DFT results

Si dangling bond back-bonded to three C atoms near the SiO2/4H-SiC(11-20) interface, 0.8 Å into the 4H-SiC from interface 2, total charge +1, reaction: Si-H + H on an anion → bare Si + H2; r²SCAN + transition-state theory with a kT/h prefactor (remark: one path at one site in one model; the H2 is bound to the site; the same calculation in HSE06 missed its lab check); log10 of the forward rate constant (s⁻¹) from the ZPE-corrected barrier at 125 °C 2.4; log10 of the forward rate constant (s⁻¹) from the ZPE-corrected barrier at 400 °C 6.9